Q: What does DFT-PBEsol give for a (110) film of ZrPd2In (about 9 Å thick)?
A: The a is 4.619 Å, the cell length b is 6.533 Å, the mean NN distance is 2.734 Å and the geometric thickness (center to center of the outermost atoms) is 7.041 Å.

Q: What does DFT-r2SCAN give for Fe substituting for Cu in Mg₂NiCu (Fm3̄m, cubic) (substitution level 1/8)?
A: The a is 6.141 Å, the average distance from the impurity site to the 8 nearest atoms is 2.721 Å and the relative change in mean atomic volume is 0.612 %.

Task: estimate the DFT-HSE06 result for Zn substituting for In (8-fold site) in Y₃In₄ (R3̄, rhombohedral) (substitution level 1/16).
Answer: substitutional energy 0.23 eV

Task: estimate the DFT-r2SCAN result for a neutral Rh antisite on the Ge site (site 4 of 4) in Rh₃IrGe₄ (Pm, monoclinic) (32-atom cell, μ_i = μ_i(pure element)).
Answer: E_form 2.75 eV

Q: What does DFT-HSE06 give for a neutral Pt vacancy (10-fold site) in LaPt₃Sn (P4mm, tetragonal) (30-atom cell, μ_i = μ_i(pure element)) (remark: doubtful: it includes the strain energy of another functional's geometry)?
A: The E_form is 1.88 eV.

Task: estimate the rev-vdW-DF2 result for HfTi3C2N2 (Pmmm).
Answer: D(E) averaged from about 0.4 eV below to about 0.4 eV above E_F 0.294 states/eV per atom

Task: estimate the DFT-r2SCAN result for Mn substituting for Cu (site 1 of 4) in Ag₃Cu₇ (R3̄m, rhombohedral) (14.3% Mn-doped).
Answer: a 2.726 Å, average distance from the impurity site to the 12 nearest atoms 2.659 Å and relative change in mean atomic volume 2.683 %

Task: estimate the DFT-HSE06 result for the (110) surface of Sc3CuO (Cmcm) (9.4 Å film).
Answer: D(E) averaged from about 0.2 eV below to about 0.2 eV above E_F 0.609 states/eV per atom

Q: What does DFT-r2SCAN give for a (110) film of NiSe (about 9 Å thick, with S for the outermost Se)?
A: The E_vac − E_F is 4.94 eV.

Q: What does r²SCAN+SOC give for AgCu₂ (Fd3̄m, cubic)?
A: The D(E) averaged from about 0.4 eV below to about 0.4 eV above E_F is 0.279 states/eV per atom.

Task: estimate the MS0 result for La substituting for W in WAl12 (Im-3) (1 in 4).
Answer: D(E) averaged from about 0.4 eV below to about 0.4 eV above E_F 0.389 states/eV per atom

Task: estimate the DFT-HSE06 result for a (100)-oriented surface of RbCaSb (P4/nmm, tetragonal) (d_slab = 16.0 Å).
Answer: mean NN distance 3.297 Å, geometric slab thickness excluding atomic radii 13.32 Å and shortest interatomic distance 3.014 Å

Task: estimate the r²SCAN+rVV10 result for a neutral K vacancy in K₂P₂O₅F₂ (C2/c, monoclinic) (calculated in a cell of 44 atoms).
Answer: cell spin magnetic moment 1 Bohr magnetons and largest on-site spin moment 0.109 Bohr magnetons

Task: estimate the DFT-HSE06 result for a sheet of CaTlBr3 (P21/m) (2 layers).
Answer: CBM depth below vacuum 2.24 eV

Task: estimate the DFT-r2SCAN result for a (110)-oriented surface of VNi₈ (I4/mmm, tetragonal) (d_slab = 10.4 Å).
Answer: E_vac − E_F 4.79 eV

Q: What does DFT-PBEsol give for W substituting for In in In2Si2O7 (Fd-3m) (1 in 8)?
A: The substitutional energy is 2.15 eV.